First-principles data

the ordered Sn₀.₅Si₀.₅O₂(010) surface (Cmmm, orthorhombic) (9.7 Å slab) was studied in PBE+D3(BJ) (remark: doubtful: it includes the strain energy of another functional's geometry), where its γ_surf equals 1.53 J/m². Within SCAN, the rocksalt lithium bromide(001) surface (16.2 Å slab) (remark: doubtful: it includes the strain energy of another functional's geometry) is found to have a γ_surf of 0.16 J/m². Within DFT (LDA), the (010) surface of HfZrO4 (P21/m) (7.1 Å film) (remark: doubtful: it includes the strain energy of another functional's geometry) is found to have a γ_surf of 1.50 J/m². Within DFT-PBE, the TaMoO₄(001) surface (P2₁/c, monoclinic) (9.9 Å slab) (remark: doubtful: the cells may differ in a second way, such as a distortion that only some of them made, so their differences needn't come from the stated change) is found to have a γ_surf of 0.99 J/m². Within DFT-PBE, the hexagonal close-packed elemental rhodium(0001) surface (6.6 Å slab) is found to have a γ_surf of 2.03 J/m². the FeB-type titanium monosilicide(100) surface (9.8 Å slab) was studied in PET-MAD-S 1.6 (machine-learned potential), where its γ_surf equals 2.66 J/m². Within DFT-PBEsol, the (001) surface of Zr (Fm-3m) (8.9 Å film) is found to have a γ_surf of 1.56 J/m². Experimentally, Zr (α (hcp), P63/mmc) has a mean surface energy of 1.9 J/m². the ordered MgS₀.₅Se₀.₅(112̄0) surface (R3m, rhombohedral) (6.2 Å slab) was studied in DFT-r2SCAN (remark: doubtful: it includes the strain energy of another functional's geometry), where its γ_surf equals 0.61 J/m².